Calculated properties

formula & space group & case & functional & remark & result \\
\hline
bixbyite In$_2$O$_3$ exposing an adsorbate-free (111) plane & - & C atom (bonded to 3 H and Si; C-Si 1.88 Å; one of 2 alike) of intact adsorbed SiMe3(NMe2), coverage 0.56 per nm² & PBEsol ΔSCF on r²SCAN+rVV10 geometries & its lab check passed, but had no case like this & core-level C 1s binding energy (from the vacuum level of the adsorbate-free surface, calibrated to one measured line) 289.87 eV \\
non-crystalline In-Zn oxide of metal composition In:Zn = 1:1 & - & O atom (of a hydroxyl; neighbours Zn at 1.98 Å (which has 3 O), In at 2.30 Å (6 O), Zn at 2.40 Å (5 O); H at 0.991 Å; 0.99 Å from the defect) at interstitial H (charge -1; as a hydroxyl; nearest metals Zn at 2.3 Å, In at 2.5 Å, Zn at 2.5 Å, Zn at 2.7 Å and In at 3.0 Å) & LAK on r²SCAN geometries & such values missed their lab check; a learned potential made the glass; it may ionize in a larger cell; metals trap two of the electrons, and in HSE06 such forms are almost never as stable as charge +1; includes a lasting rearrangement of the glass & quadrupole coupling C_Q of ¹⁷O 5.20 MHz; field-gradient asymmetry η 0.80 \\
Al(CH3CH(CH2)CH3)(acac) adsorbed on Al/Ru-terminated RuAl(110) & - & acac: acetylacetonate & rev-vdW-DF2 & - & shortest bond from adsorbate Al to surface Ru 2.48 Å; shortest bond from adsorbate Al to surface Al 2.81 Å; shortest bond from adsorbate H to surface Ru 1.95 Å; shortest bond from adsorbate C to surface Ru 2.18 Å; shortest bond from adsorbate O to surface Al 1.95 Å; Al-C bond length within the adsorbate 1.97 Å \\
SiH3(NMe2) adsorbed on bare InAs(110) & - & coverage 0.64 per nm², intact & HSE06-D3//r²SCAN+rVV10 & the same calculation in r2SCAN+rVV10 missed its lab check & adsorption energy (negative if bound) -1.16 eV \\
amorphous Al$_2$O$_3$ surface with OH at an areal density of 7.2 nm⁻² & - & C atom (in C16H41N4Ta; bonded to 2 H, N and C; one of 6 alike) of reacted Ta(NtBu)(NEt2)3 (turned into C16H41N4Ta (with H2 from the slab, on O)), coverage 0.45 per nm² & HSE06 ΔSCF on r²SCAN+rVV10 geometries & not checked against measurements; one small patch, and a learned potential made the glass; the surface is metastable, as it has a lower form; other products may be lower & core-level C 1s binding-energy shift (relative to C bonded to 2 H, N and C in gaseous Ta(NtBu)(NEt2)3, a mean over 6 such atoms) 0.02 eV \\
cubic CaF$_2$ & - & (Na$_{Ca}$ + La$_{Ca}$) complex, in its lowest form at each charge & HSE & the supercell may bias an open shell's anisotropy; not checked against measurements & slope of the formation energy with tensile biaxial strain in the (001) plane (charge -1, Fermi level at the valence band top, minimum over orientations) -148 meV/%; slope of the formation energy with tensile biaxial strain in the (001) plane (charge -1, Fermi level at the valence band top, maximum over orientations) -116 meV/%; slope of the formation energy with tensile strain under uniaxial stress along [110] (charge -1, Fermi level at the valence band top, minimum over orientations) -45 meV/%; slope of the formation energy with tensile strain under uniaxial stress along [110] (charge -1, Fermi level at the valence band top, maximum over orientations) -26 meV/% \\
amorphous oxide with a metal composition of In:Ga:Zn = 4:1:1 & - & O atom (neighbours In at 2.15 Å (which has 6 O), In at 2.18 Å (6 O), Zn at 2.20 Å (5 O), In at 2.24 Å (6 O)), defect-free, quenched sample 6, 1 eV broadening, energy scale calibrated to ZnO's measured peak & r²SCAN with half a core hole & not checked against measurements; a learned potential made the glass & peak cross-section of the O K-edge absorption (1st of 2 peaks) 1.40 Mb; peak cross-section of the O K-edge absorption (2nd of 2 peaks) 1.03 Mb \\
the aqueous reaction HF + Ge(GeH3)3(OGeH3) → GeF(GeH3)2(OGeH3) + GeH4 & - & undissociated molecules at 1 mol/L in pure water, no explicit solvent & PBE0-D3(BJ)/SMD//B3LYP-D4 & checked against only a few measurements; the continuum hydrates HF too weakly & Gibbs energy of reaction at 25 °C -32.4 kJ/mol \\
amorphous oxide with a metal composition of In:Ga:Zn = 2:1:1 & - & O atom (neighbours Ga at 1.94 Å (which has 5 O), Zn at 2.04 Å (4 O), Zn at 2.13 Å (4 O), In at 2.16 Å (4 O); 2.65 Å from the defect) at an O vacancy (charge 0; the missing O was bonded to 3 In and 1 Zn; nearest metals In at 1.8 Å, In at 2.0 Å, Zn at 2.1 Å, In at 2.6 Å and Ga at 3.3 Å), 1 eV broadening, energy scale calibrated to ZnO's measured peak & LAK with a full core hole on r²SCAN geometries & such values missed their lab check; a learned potential made the glass & onset of the O K-edge absorption (where the cross-section reaches 0.25 Mb) 531.45 eV; centroid of the O K-edge absorption (over 528 to 548 eV) 538.64 eV; peak energy of the O K-edge absorption (1st of 4 peaks) 534.2 eV; peak energy of the O K-edge absorption (2nd of 4 peaks) 537.3 eV; peak energy of the O K-edge absorption (3rd of 4 peaks) 541.9 eV; peak energy of the O K-edge absorption (4th of 4 peaks) 544.7 eV \\
rutile SnO$_2$ & - & (H$_{i}$ + Ga$_{Sn}$) complex, charge +1, spin 1/2, about C1 symmetry, nucleus: Sn with 6 O at 2.02 to 2.18 Å, 2.18 Å from the atom with the most spin & PBEsol on HSE06 geometries & - & net spin on the atom (in its Voronoi cell) -0.005 electrons \\
the gas-phase dissociative electron attachment e⁻ + Cu(acac)(C2Me2) → Cu(acac)⁻ + MeC≡CMe & - & C2Me2: 2-butyne, acac: acetylacetonato & B2GP-PLYP-D3(BJ)//ωB97X-D3(BJ) & not checked against measurements & thermochemical threshold energy at 0 K 1.48 eV \\
Tb:ZrO$_2$ in the antipolar Pbca phase, 6.25 cation% Tb, with compensating V_O on 1.56% of O sites & - & stress-free, one quasi-random Zr30Tb2O63 cell & r²SCAN+rVV10 & not checked against measurements & energy relative to the polar Pca21 phase -8.4 meV per formula unit \\
gaseous CH2Br & - & name: bromomethyl radical & binary-encounter-Bethe (BEB) theory on G0W0 levels//ωB97X-D3(BJ) & not checked against measurements & electron-impact ionization rate coefficient (Maxwellian electrons, kT = 2 eV) 2.6e-16 m³/s; electron-impact ionization rate coefficient (Maxwellian electrons, kT = 3 eV) 1.9e-15 m³/s; electron-impact ionization rate coefficient (Maxwellian electrons, kT = 5 eV) 1.2e-14 m³/s; electron-impact ionization rate coefficient (Maxwellian electrons, kT = 10 eV) 5.5e-14 m³/s \\
Si(100)-(2×1) surface with every surface dimer terminated by one Cl per atom & - & etch step (*Si)2SiCl2 + Br(g) → (*Si)SiBrCl2 + *Si• (Br• breaking the Si-Si back bond; once the site has reacted with 1 Cl2), 1.18 nm² cell & r²SCAN+rVV10 & not checked against measurements; includes the strain of a crowded layer; without the halogen atom's spin-orbit coupling & adsorption energy before reaction (negative if bound) -0.29 eV \\
an O vacancy in amorphous In-Hf oxide (In:Hf = 5:1) & - & - & DD-PBE0 & a learned potential made the glass; not checked against measurements & standard deviation over sites of the lowest single-hop barrier (charge +2, the vacancy moves) 0.31 eV \\
C & Fd-3m & S on C's site next to a vacancy of C, charge -1, spin 1/2, about D3d symmetry, nucleus: C with 4 C at 1.54 to 1.56 Å, 4.42 Å from the atom with the most spin, mean of 6 alike & r²SCAN on HSE06 geometries & - & net spin on the atom (in its Voronoi cell) 0.009 electrons \\